We ran r2SCAN+rVV10 on anatase TiO2:Zn,Sb (1 Zn and 2 Sb at Ti sites, 16-formula-unit cell) (most favorable arrangement found, C2 symmetry, no external stress) (remark: not checked against measurements) and found that its Ti effective coordination number is 5.9, its maximum displacement d_max of Ti from its ideal site is 0.09 Å, its average Zn bond length is 2.060 Å, its shortest Zn bond length is 2.019 Å, its Zn effective coordination number is 5.8 and its maximum displacement d_max of Zn from its ideal site is 0.02 Å.

When perovskite CaTiO3:In,F (1 In_Ti + 1 F_O per 8 f.u.) (most favorable arrangement found, P1 symmetry, no external stress) is calculated with r2SCAN+rVV10 (remark: not checked against measurements), the Ti effective coordination number is 5.7, the maximum displacement d_max of Ti from its ideal site is 0.18 Å, the average In bond length is 2.098 Å, the shortest In bond length is 2.081 Å, the In effective coordination number is 5.9 and the maximum displacement d_max of In from its ideal site is 0.06 Å.